formula	space group	system	functional	V/N [Å³/atom]
Sc6N5	C2/m	-	r²SCAN	12.6
LaY₀.₇₅Ti₀.₂₅O₃	Pnma	substitutionally disordered alloy	r²SCAN+U	14.6
HoFeC2	Amm2	-	r²SCAN	12.1
orthorhombic YCrO₃	-	-	r²SCAN+U	10.9